Relaxed structures from a DFT study of a neutral N atom on Si's site in H-covered Si(001)-2×1, strained by −1.5% in its plane

They can include metastable forms and reference structures, such as a clean host or a free molecule. Learned potentials proposed many of the starting structures, and made any amorphous part.

A slab (H48NSi223, net moment 1 μB), relaxed in r2SCAN+rVV10 with the first 64 atoms held:
272
Lattice="15.1441 0 0 0 15.1441 0 0 0 32.5" pbc="T T F"
H 1.122 1.893 6
H 2.664 1.893 6
H 4.908 1.893 6
H 6.45 1.893 6
H 8.694 1.893 6
H 10.236 1.893 6
H 12.48 1.893 6
H 14.022 1.893 6
H 1.122 5.679 6
H 2.664 5.679 6
H 4.908 5.679 6
H 6.45 5.679 6
H 8.694 5.679 6
H 10.236 5.679 6
H 12.48 5.679 6
H 14.022 5.679 6
H 1.122 9.465 6
H 2.664 9.465 6
H 4.908 9.465 6
H 6.45 9.465 6
H 8.694 9.465 6
H 10.236 9.465 6
H 12.48 9.465 6
H 14.022 9.465 6
H 1.122 13.251 6
H 2.664 13.251 6
H 4.908 13.251 6
H 6.45 13.251 6
H 8.694 13.251 6
H 10.236 13.251 6
H 12.48 13.251 6
H 14.022 13.251 6
Si 0 1.893 6.98
Si 3.786 1.893 6.98
Si 7.572 1.893 6.98
Si 11.358 1.893 6.98
Si 0 5.679 6.98
Si 3.786 5.679 6.98
Si 7.572 5.679 6.98
Si 11.358 5.679 6.98
Si 0 9.465 6.98
Si 3.786 9.465 6.98
Si 7.572 9.465 6.98
Si 11.358 9.465 6.98
Si 0 13.251 6.98
Si 3.786 13.251 6.98
Si 7.572 13.251 6.98
Si 11.358 13.251 6.98
Si 0 0 8.354
Si 3.786 0 8.354
Si 7.572 0 8.354
Si 11.358 0 8.354
Si 0 3.786 8.354
Si 3.786 3.786 8.354
Si 7.572 3.786 8.354
Si 11.358 3.786 8.354
Si 0 7.572 8.354
Si 3.786 7.572 8.354
Si 7.572 7.572 8.354
Si 11.358 7.572 8.354
Si 0 11.358 8.354
Si 3.786 11.358 8.354
Si 7.572 11.358 8.354
Si 11.358 11.358 8.354
Si 1.892 -0.001 9.724
Si 5.68 0 9.729
Si 9.466 0 9.723
Si 13.251 0 9.728
Si 1.893 3.786 9.724
Si 5.679 3.786 9.729
Si 9.465 3.786 9.723
Si 13.251 3.786 9.729
Si 1.893 7.572 9.724
Si 5.679 7.572 9.729
Si 9.465 7.572 9.723
Si 13.251 7.572 9.729
Si 1.892 11.359 9.724
Si 5.68 11.358 9.729
Si 9.466 11.358 9.723
Si 13.251 11.358 9.728
Si 1.892 1.892 11.094
Si 5.68 1.893 11.105
Si 9.466 1.893 11.093
Si 13.25 1.893 11.104
Si 1.892 5.679 11.095
Si 5.68 5.679 11.105
Si 9.466 5.679 11.094
Si 13.25 5.679 11.105
Si 1.892 9.466 11.094
Si 5.68 9.465 11.105
Si 9.466 9.465 11.093
Si 13.25 9.466 11.104
Si 1.89 13.251 11.099
Si 5.681 13.251 11.104
Si 9.466 13.251 11.094
Si 13.248 13.251 11.103
Si 0.005 1.891 12.473
Si 3.78 1.892 12.471
Si 7.581 1.892 12.473
Si 11.352 1.893 12.474
Si 0.004 5.679 12.475
Si 3.78 5.679 12.472
Si 7.58 5.679 12.473
Si 11.352 5.679 12.474
Si 0.005 9.467 12.473
Si 3.78 9.466 12.471
Si 7.581 9.466 12.473
Si 11.352 9.466 12.474
Si 3.782 13.251 12.472
Si 7.581 13.251 12.474
Si 11.352 13.251 12.475
Si 15.142 13.251 12.476
Si 3.778 0 13.846
Si 7.587 0 13.848
Si 11.347 0.001 13.849
Si 0.007 3.783 13.847
Si 3.777 3.785 13.845
Si 7.586 3.785 13.846
Si 11.348 3.786 13.848
Si 0.007 7.574 13.847
Si 3.777 7.574 13.845
Si 7.586 7.573 13.846
Si 11.348 7.573 13.848
Si 3.778 11.359 13.846
Si 7.587 11.358 13.848
Si 11.347 11.358 13.849
Si 0.002 0 13.851
Si 0.002 11.358 13.851
Si 5.683 0.001 15.199
Si 9.468 0.001 15.248
Si 13.244 0.006 15.211
Si 1.892 3.782 15.237
Si 5.681 3.784 15.196
Si 9.467 3.785 15.245
Si 13.249 3.784 15.204
Si 1.892 7.576 15.237
Si 5.681 7.574 15.196
Si 9.467 7.573 15.245
Si 13.249 7.574 15.204
Si 1.891 11.365 15.234
Si 5.683 11.357 15.199
Si 9.468 11.357 15.248
Si 13.244 11.352 15.211
Si 1.891 15.137 15.234
Si 1.889 1.883 16.612
Si 5.685 1.894 16.565
Si 9.468 1.894 16.632
Si 13.237 1.901 16.585
Si 1.892 5.679 16.612
Si 5.683 5.679 16.557
Si 9.468 5.679 16.627
Si 13.253 5.679 16.566
Si 1.889 9.475 16.612
Si 5.685 9.464 16.565
Si 9.468 9.464 16.632
Si 13.237 9.457 16.585
Si 1.898 13.251 16.627
Si 5.682 13.251 16.563
Si 9.469 13.251 16.629
Si 13.25 13.251 16.569
Si 3.813 1.88 17.951
Si 7.546 1.898 17.976
Si 11.375 1.909 18.003
Si 15.116 1.887 17.965
Si 3.816 5.679 17.951
Si 7.542 5.679 17.966
Si 11.393 5.679 17.972
Si 15.118 5.679 17.964
Si 11.375 9.449 18.003
Si 3.813 9.478 17.952
Si 7.546 9.461 17.976
Si 15.116 9.471 17.965
Si 3.825 13.251 17.972
Si 7.542 13.251 17.969
Si 11.392 13.251 17.977
Si 15.116 13.251 17.968
Si 3.841 0 19.345
Si 7.528 0 19.343
Si 3.822 3.777 19.307
Si 7.53 3.795 19.349
Si 15.11 3.781 19.331
Si 3.822 7.581 19.308
Si 7.53 7.564 19.349
Si 15.11 7.577 19.331
Si 3.842 11.357 19.345
Si 7.528 11.359 19.343
Si 15.101 11.361 19.345
Si 15.101 15.141 19.345
Si 11.405 -0.001 19.357
Si 11.387 3.816 19.381
Si 11.388 7.542 19.381
Si 11.405 11.359 19.357
Si 1.899 -0.001 20.621
Si 1.905 3.784 20.615
Si 1.905 7.574 20.616
Si 1.899 11.359 20.621
Si 9.461 11.363 20.633
Si 9.461 15.139 20.633
Si 9.441 3.831 20.681
Si 9.441 7.528 20.681
Si 5.69 0.003 20.815
Si 5.658 3.782 20.769
Si 13.272 3.779 20.797
Si 5.659 7.575 20.77
Si 13.272 7.579 20.797
Si 5.69 11.354 20.815
Si 13.257 11.362 20.815
Si 13.257 15.14 20.816
Si 1.907 1.893 21.959
Si 9.478 1.899 21.953
Si 1.931 5.679 21.952
Si 1.908 9.465 21.959
Si 9.478 9.459 21.953
Si 1.896 13.251 21.962
Si 9.454 13.251 21.983
Si 5.618 5.678 22.112
Si 9.475 5.679 22.126
Si 5.692 1.916 22.199
Si 13.269 1.893 22.214
Si 13.343 5.679 22.177
Si 5.693 9.442 22.199
Si 13.269 9.465 22.214
Si 5.689 13.251 22.221
Si 13.248 13.251 22.234
Si 7.688 2.068 23.444
Si 7.689 9.29 23.444
Si 0.12 1.895 23.469
Si 3.703 1.894 23.46
Si 11.273 1.898 23.46
Si 0.155 5.679 23.462
Si 3.717 5.679 23.466
N 8.277 5.68 23.468
Si 11.411 5.679 23.464
Si 0.121 9.463 23.468
Si 3.703 9.464 23.46
Si 11.273 9.461 23.46
Si 0.11 13.251 23.475
Si 3.69 13.251 23.464
Si 7.671 13.251 23.502
Si 11.244 13.251 23.488
Si 8.38 4.164 24.431
Si 8.381 7.194 24.432
Si 0.709 0.002 24.712
Si 3.109 0.003 24.706
Si 10.656 0.02 24.711
Si 8.255 0.103 24.702
Si 0.721 3.786 24.71
Si 3.119 3.785 24.705
Si 10.742 3.813 24.69
Si 10.742 7.546 24.69
Si 0.721 7.572 24.709
Si 3.119 7.573 24.705
Si 8.255 11.256 24.702
Si 10.656 11.338 24.711
Si 0.709 11.356 24.712
Si 3.109 11.356 24.706
H 7.673 4.426 25.714
H 7.675 6.933 25.715
H 0.154 0.008 26.097
H 3.671 0.002 26.089
H 11.205 0.031 26.099
H 7.715 0.088 26.094
H 0.16 3.797 26.092
H 3.683 3.784 26.087
H 11.204 3.78 26.108
H 0.16 7.561 26.092
H 3.683 7.574 26.087
H 11.205 7.579 26.108
H 0.154 11.35 26.097
H 7.715 11.27 26.095
H 11.205 11.327 26.099
H 3.671 11.356 26.089

A slab (H48NSi223, net moment 1 μB), relaxed in r2SCAN+rVV10 with the first 64 atoms held:
272
Lattice="15.1441 0 0 0 15.1441 0 0 0 32.5" pbc="T T F"
H 1.122 1.893 6
H 2.664 1.893 6
H 4.908 1.893 6
H 6.45 1.893 6
H 8.694 1.893 6
H 10.236 1.893 6
H 12.48 1.893 6
H 14.022 1.893 6
H 1.122 5.679 6
H 2.664 5.679 6
H 4.908 5.679 6
H 6.45 5.679 6
H 8.694 5.679 6
H 10.236 5.679 6
H 12.48 5.679 6
H 14.022 5.679 6
H 1.122 9.465 6
H 2.664 9.465 6
H 4.908 9.465 6
H 6.45 9.465 6
H 8.694 9.465 6
H 10.236 9.465 6
H 12.48 9.465 6
H 14.022 9.465 6
H 1.122 13.251 6
H 2.664 13.251 6
H 4.908 13.251 6
H 6.45 13.251 6
H 8.694 13.251 6
H 10.236 13.251 6
H 12.48 13.251 6
H 14.022 13.251 6
Si 0 1.893 6.98
Si 3.786 1.893 6.98
Si 7.572 1.893 6.98
Si 11.358 1.893 6.98
Si 0 5.679 6.98
Si 3.786 5.679 6.98
Si 7.572 5.679 6.98
Si 11.358 5.679 6.98
Si 0 9.465 6.98
Si 3.786 9.465 6.98
Si 7.572 9.465 6.98
Si 11.358 9.465 6.98
Si 0 13.251 6.98
Si 3.786 13.251 6.98
Si 7.572 13.251 6.98
Si 11.358 13.251 6.98
Si 0 0 8.354
Si 3.786 0 8.354
Si 7.572 0 8.354
Si 11.358 0 8.354
Si 0 3.786 8.354
Si 3.786 3.786 8.354
Si 7.572 3.786 8.354
Si 11.358 3.786 8.354
Si 0 7.572 8.354
Si 3.786 7.572 8.354
Si 7.572 7.572 8.354
Si 11.358 7.572 8.354
Si 0 11.358 8.354
Si 3.786 11.358 8.354
Si 7.572 11.358 8.354
Si 11.358 11.358 8.354
Si 1.893 -0.001 9.722
Si 5.679 -0.001 9.73
Si 9.465 -0.001 9.722
Si 1.893 3.786 9.722
Si 5.679 3.785 9.73
Si 9.465 3.786 9.722
Si 13.251 3.785 9.729
Si 1.893 7.572 9.722
Si 5.679 7.573 9.73
Si 9.465 7.572 9.722
Si 13.251 7.573 9.729
Si 1.893 11.359 9.722
Si 5.679 11.359 9.73
Si 9.465 11.359 9.722
Si 13.251 11.362 9.731
Si 13.251 15.141 9.731
Si 1.893 1.892 11.092
Si 5.679 1.892 11.106
Si 9.466 1.892 11.092
Si 13.251 1.891 11.104
Si 1.892 5.679 11.091
Si 5.679 5.679 11.105
Si 9.466 5.679 11.091
Si 13.251 5.679 11.105
Si 1.893 9.466 11.092
Si 5.679 9.466 11.106
Si 9.466 9.466 11.092
Si 13.251 9.467 11.104
Si 1.893 13.251 11.094
Si 5.679 13.251 11.11
Si 9.465 13.251 11.093
Si 13.251 13.251 11.116
Si 0.007 1.891 12.471
Si 3.777 1.892 12.472
Si 7.581 1.892 12.472
Si 11.351 1.891 12.471
Si 0.008 5.679 12.472
Si 3.777 5.679 12.471
Si 7.581 5.679 12.471
Si 11.351 5.679 12.472
Si 0.007 9.467 12.471
Si 3.777 9.466 12.472
Si 7.581 9.466 12.472
Si 11.352 9.467 12.471
Si 0.013 13.251 12.482
Si 3.776 13.251 12.476
Si 7.582 13.251 12.476
Si 11.345 13.251 12.482
Si 3.771 0.001 13.85
Si 7.587 0.001 13.85
Si 0.011 3.783 13.843
Si 3.772 3.786 13.844
Si 7.586 3.785 13.844
Si 11.348 3.783 13.843
Si 0.011 7.575 13.843
Si 3.772 7.573 13.844
Si 7.586 7.572 13.844
Si 11.347 7.575 13.843
Si 3.771 11.357 13.85
Si 7.588 11.357 13.85
Si 0.017 0.004 13.854
Si 11.341 0.004 13.854
Si 0.017 11.354 13.853
Si 11.341 11.354 13.854
Si 5.679 0.001 15.193
Si 1.89 3.783 15.241
Si 5.679 3.786 15.19
Si 9.468 3.783 15.241
Si 13.251 3.783 15.193
Si 1.89 7.575 15.241
Si 5.679 7.572 15.19
Si 9.468 7.575 15.241
Si 13.251 7.575 15.193
Si 5.679 11.357 15.193
Si 13.251 11.361 15.196
Si 13.251 15.141 15.196
Si 1.896 0.009 15.26
Si 9.461 0.01 15.26
Si 1.897 11.349 15.259
Si 9.462 11.349 15.26
Si 1.904 1.908 16.649
Si 5.679 1.895 16.557
Si 9.454 1.908 16.649
Si 13.251 1.889 16.556
Si 1.883 5.679 16.615
Si 5.679 5.679 16.552
Si 9.476 5.679 16.615
Si 13.251 5.679 16.553
Si 9.454 9.45 16.649
Si 1.904 9.45 16.649
Si 5.679 9.463 16.557
Si 13.251 9.469 16.556
Si 1.883 13.251 16.632
Si 5.679 13.251 16.553
Si 9.475 13.251 16.632
Si 13.251 13.251 16.566
Si 3.809 5.679 17.945
Si 7.549 5.679 17.945
Si 3.846 1.918 17.99
Si 7.512 1.918 17.991
Si 11.398 1.89 17.969
Si 15.105 1.889 17.969
Si 11.398 5.679 17.963
Si 15.105 5.679 17.963
Si 3.846 9.441 17.99
Si 7.512 9.44 17.99
Si 11.398 9.469 17.969
Si 15.105 9.468 17.969
Si 3.818 13.251 17.954
Si 7.541 13.251 17.954
Si 11.401 13.251 17.983
Si 15.101 13.251 17.983
Si 3.832 0.001 19.325
Si 7.528 0.001 19.325
Si 11.418 3.784 19.335
Si 15.084 3.784 19.334
Si 11.418 7.574 19.335
Si 15.084 7.574 19.334
Si 3.831 11.358 19.325
Si 7.527 11.357 19.325
Si 11.418 0.005 19.357
Si 15.085 0.004 19.357
Si 3.873 3.832 19.368
Si 7.484 3.832 19.368
Si 3.873 7.527 19.367
Si 7.485 7.526 19.368
Si 11.417 11.354 19.357
Si 15.085 11.353 19.357
Si 1.897 3.777 20.577
Si 9.46 3.777 20.577
Si 1.898 7.581 20.577
Si 9.461 7.581 20.578
Si 1.895 11.36 20.612
Si 9.463 11.36 20.612
Si 1.895 15.142 20.612
Si 9.464 15.142 20.613
Si 5.68 0.034 20.77
Si 13.252 0.016 20.848
Si 13.251 3.79 20.821
Si 13.251 7.568 20.821
Si 5.679 11.324 20.77
Si 13.251 11.341 20.848
Si 5.679 4.033 20.906
Si 5.678 7.326 20.904
Si 1.906 1.896 21.94
Si 9.453 1.896 21.94
Si 1.987 5.679 21.878
Si 9.371 5.679 21.879
Si 1.906 9.462 21.94
Si 9.452 9.462 21.94
N 5.677 5.679 22.049
Si 1.894 13.251 21.957
Si 9.465 13.251 21.957
Si 5.68 1.975 22.149
Si 5.679 9.383 22.149
Si 13.251 5.679 22.232
Si 5.679 13.251 22.185
Si 13.251 13.251 22.242
Si 13.252 1.923 22.266
Si 13.251 9.434 22.266
Si 3.983 5.679 23.143
Si 7.377 5.678 23.147
Si 3.722 1.878 23.419
Si 7.637 1.879 23.419
Si 0.195 5.679 23.411
Si 11.164 5.679 23.411
Si 3.722 9.479 23.418
Si 7.637 9.479 23.419
Si 0.15 1.923 23.487
Si 11.21 1.923 23.487
Si 0.15 9.434 23.487
Si 11.209 9.434 23.487
Si 0.116 13.251 23.482
Si 3.695 13.251 23.451
Si 7.663 13.251 23.451
Si 11.242 13.251 23.482
Si 3.305 3.876 24.526
Si 8.056 3.876 24.528
Si 3.305 7.481 24.526
Si 8.055 7.482 24.528
Si 0.728 0.011 24.71
Si 3.127 0.007 24.694
Si 8.232 0.007 24.694
Si 10.631 0.011 24.71
Si 0.885 3.833 24.655
Si 10.476 3.833 24.656
Si 0.885 7.524 24.655
Si 10.475 7.525 24.656
Si 0.728 11.347 24.71
Si 10.631 11.347 24.71
Si 3.127 11.351 24.694
Si 8.232 11.351 24.694
H 3.9 3.944 25.894
H 7.46 3.942 25.896
H 3.901 7.414 25.893
H 7.459 7.415 25.896
H 0.187 0.015 26.101
H 3.703 0.014 26.071
H 7.656 0.014 26.071
H 11.173 0.014 26.101
H 0.431 3.871 26.077
H 10.932 3.871 26.078
H 0.431 7.486 26.077
H 10.929 7.488 26.078
H 0.187 11.344 26.101
H 3.703 11.344 26.071
H 7.655 11.344 26.071
H 11.172 11.343 26.101

A slab (H48NSi223, net moment 1 μB), relaxed in r2SCAN+rVV10 with the first 64 atoms held:
272
Lattice="15.1441 0 0 0 15.1441 0 0 0 32.5" pbc="T T F"
H 1.122 1.893 6
H 2.664 1.893 6
H 4.908 1.893 6
H 6.45 1.893 6
H 8.694 1.893 6
H 10.236 1.893 6
H 12.48 1.893 6
H 14.022 1.893 6
H 1.122 5.679 6
H 2.664 5.679 6
H 4.908 5.679 6
H 6.45 5.679 6
H 8.694 5.679 6
H 10.236 5.679 6
H 12.48 5.679 6
H 14.022 5.679 6
H 1.122 9.465 6
H 2.664 9.465 6
H 4.908 9.465 6
H 6.45 9.465 6
H 8.694 9.465 6
H 10.236 9.465 6
H 12.48 9.465 6
H 14.022 9.465 6
H 1.122 13.251 6
H 2.664 13.251 6
H 4.908 13.251 6
H 6.45 13.251 6
H 8.694 13.251 6
H 10.236 13.251 6
H 12.48 13.251 6
H 14.022 13.251 6
Si 0 1.893 6.98
Si 3.786 1.893 6.98
Si 7.572 1.893 6.98
Si 11.358 1.893 6.98
Si 0 5.679 6.98
Si 3.786 5.679 6.98
Si 7.572 5.679 6.98
Si 11.358 5.679 6.98
Si 0 9.465 6.98
Si 3.786 9.465 6.98
Si 7.572 9.465 6.98
Si 11.358 9.465 6.98
Si 0 13.251 6.98
Si 3.786 13.251 6.98
Si 7.572 13.251 6.98
Si 11.358 13.251 6.98
Si 0 0 8.354
Si 3.786 0 8.354
Si 7.572 0 8.354
Si 11.358 0 8.354
Si 0 3.786 8.354
Si 3.786 3.786 8.354
Si 7.572 3.786 8.354
Si 11.358 3.786 8.354
Si 0 7.572 8.354
Si 3.786 7.572 8.354
Si 7.572 7.572 8.354
Si 11.358 7.572 8.354
Si 0 11.358 8.354
Si 3.786 11.358 8.354
Si 7.572 11.358 8.354
Si 11.358 11.358 8.354
Si 5.68 -0.001 9.73
Si 9.465 0 9.721
Si 1.893 3.785 9.723
Si 5.68 3.785 9.729
Si 9.465 3.786 9.721
Si 13.251 3.785 9.729
Si 1.893 7.573 9.723
Si 5.68 7.573 9.729
Si 9.465 7.572 9.721
Si 13.251 7.573 9.729
Si 1.893 11.36 9.723
Si 5.68 11.359 9.73
Si 9.465 11.358 9.721
Si 13.25 11.362 9.73
Si 1.893 15.142 9.723
Si 13.25 15.14 9.731
Si 1.894 1.891 11.093
Si 5.682 1.892 11.105
Si 9.466 1.892 11.091
Si 13.25 1.889 11.103
Si 1.893 5.679 11.092
Si 5.681 5.679 11.104
Si 9.465 5.679 11.09
Si 13.249 5.679 11.104
Si 1.894 9.467 11.093
Si 5.682 9.466 11.105
Si 9.466 9.466 11.091
Si 13.25 9.469 11.103
Si 1.894 13.251 11.098
Si 5.682 13.251 11.109
Si 9.463 13.251 11.091
Si 13.243 13.251 11.116
Si 0.006 1.888 12.47
Si 3.782 1.891 12.471
Si 7.583 1.891 12.473
Si 11.35 1.89 12.471
Si 0.005 5.679 12.47
Si 3.78 5.679 12.47
Si 7.582 5.679 12.472
Si 11.348 5.679 12.472
Si 0.006 9.47 12.47
Si 3.782 9.467 12.471
Si 7.583 9.466 12.473
Si 11.35 9.469 12.471
Si 0.005 13.251 12.477
Si 3.783 13.251 12.479
Si 7.584 13.251 12.478
Si 11.336 13.251 12.485
Si 0.006 3.782 13.839
Si 3.777 3.785 13.842
Si 7.588 3.785 13.845
Si 11.344 3.782 13.842
Si 0.006 7.576 13.839
Si 3.777 7.574 13.842
Si 7.588 7.572 13.845
Si 11.344 7.576 13.842
Si 0.011 -0.001 13.853
Si 3.782 0.002 13.852
Si 7.592 0 13.852
Si 11.332 0.005 13.857
Si 0.011 11.359 13.853
Si 3.783 11.356 13.852
Si 7.592 11.357 13.852
Si 11.332 11.353 13.857
Si 1.9 -0.002 15.246
Si 5.692 0.003 15.202
Si 1.889 3.78 15.228
Si 5.683 3.786 15.192
Si 9.468 3.782 15.245
Si 13.246 3.783 15.192
Si 1.889 7.578 15.228
Si 5.683 7.572 15.192
Si 9.468 7.576 15.245
Si 13.246 7.575 15.192
Si 1.9 11.36 15.246
Si 5.692 11.355 15.202
Si 13.242 11.362 15.195
Si 13.242 15.14 15.195
Si 9.457 0.015 15.274
Si 9.457 11.343 15.274
Si 1.892 1.895 16.622
Si 5.691 1.9 16.565
Si 13.23 1.889 16.554
Si 1.877 5.679 16.594
Si 5.683 5.679 16.554
Si 9.48 5.679 16.616
Si 13.243 5.679 16.552
Si 1.892 9.463 16.622
Si 5.691 9.459 16.565
Si 13.23 9.469 16.554
Si 1.916 13.251 16.634
Si 5.701 13.251 16.563
Si 9.484 13.251 16.64
Si 13.256 13.251 16.565
Si 9.442 1.918 16.668
Si 9.442 9.441 16.668
Si 15.095 1.878 17.943
Si 3.799 5.679 17.924
Si 7.557 5.679 17.946
Si 15.103 5.679 17.947
Si 15.095 9.481 17.943
Si 3.829 1.891 17.956
Si 7.509 1.945 18.031
Si 11.385 1.901 17.988
Si 11.395 5.679 17.975
Si 7.509 9.414 18.031
Si 3.829 9.468 17.956
Si 11.386 9.456 17.988
Si 3.851 13.251 17.975
Si 7.559 13.251 17.974
Si 11.411 13.251 17.991
Si 15.125 13.251 17.961
Si 3.87 0.009 19.34
Si 7.552 0.01 19.342
Si 3.828 3.797 19.304
Si 15.058 3.77 19.298
Si 3.828 7.561 19.304
Si 15.058 7.589 19.298
Si 3.87 11.349 19.34
Si 7.552 11.348 19.341
Si 15.115 11.361 19.334
Si 15.115 15.141 19.334
Si 11.433 0.007 19.363
Si 11.388 3.797 19.365
Si 7.473 3.874 19.417
Si 7.473 7.484 19.417
Si 11.388 7.561 19.365
Si 11.433 11.351 19.363
Si 1.865 3.757 20.531
Si 1.865 7.601 20.531
Si 9.488 0.011 20.633
Si 9.488 11.348 20.633
Si 1.921 11.365 20.602
Si 1.921 15.138 20.601
Si 9.447 3.815 20.658
Si 9.447 7.544 20.657
Si 13.292 0.005 20.825
Si 5.722 0.07 20.803
Si 13.253 3.787 20.811
Si 13.253 7.571 20.811
Si 5.722 11.288 20.803
Si 13.292 11.354 20.825
Si 5.574 4.094 20.87
Si 5.574 7.264 20.869
N 5.259 5.679 21.725
Si 1.864 5.679 21.795
Si 1.942 1.894 21.919
Si 1.942 9.464 21.919
Si 9.502 1.908 21.975
Si 9.454 5.679 22.043
Si 9.502 9.45 21.975
Si 1.924 13.251 21.952
Si 9.49 13.251 21.96
Si 13.318 1.904 22.233
Si 5.739 2.047 22.186
Si 13.28 5.679 22.22
Si 5.739 9.311 22.186
Si 13.318 9.454 22.232
Si 5.712 13.251 22.191
Si 13.287 13.251 22.232
Si 3.885 5.679 22.934
Si 3.758 1.878 23.404
Si 0.18 5.679 23.4
Si 3.758 9.48 23.404
Si 3.726 13.251 23.449
Si 0.198 1.921 23.473
Si 7.717 1.934 23.484
Si 11.311 1.89 23.467
Si 11.297 5.679 23.504
Si 0.198 9.437 23.473
Si 7.717 9.424 23.484
Si 11.311 9.469 23.467
Si 0.149 13.251 23.479
Si 7.695 13.251 23.459
Si 11.278 13.251 23.471
Si 7.787 5.679 23.691
Si 3.341 3.91 24.431
Si 3.341 7.448 24.431
Si 0.929 3.845 24.62
Si 0.929 7.513 24.62
Si 0.762 0.013 24.705
Si 3.16 0.011 24.689
Si 8.275 0.007 24.694
Si 10.679 0.003 24.705
Si 0.762 11.345 24.705
Si 3.16 11.346 24.689
Si 8.275 11.351 24.694
Si 10.679 11.355 24.705
Si 8.376 3.742 24.828
Si 10.771 3.764 24.75
Si 8.376 7.616 24.828
Si 10.771 7.594 24.75
H 3.974 4.062 25.776
H 3.974 7.296 25.776
H 0.219 0.023 26.096
H 3.739 0.022 26.065
H 7.721 0.004 26.08
H 11.227 0.002 26.094
H 11.387 3.746 26.11
H 0.511 3.877 26.054
H 0.51 7.481 26.054
H 11.387 7.612 26.11
H 0.218 11.335 26.095
H 3.739 11.336 26.065
H 7.721 11.354 26.08
H 11.227 11.356 26.094
H 7.842 3.666 26.219
H 7.843 7.692 26.219
